Computed values

rev-vdW-DF2 run on TiCp(NH)Cl3 adsorbed on N/Ti-terminated TiN(100) finished: Ti-N bond length within the adsorbate = 1.85 Å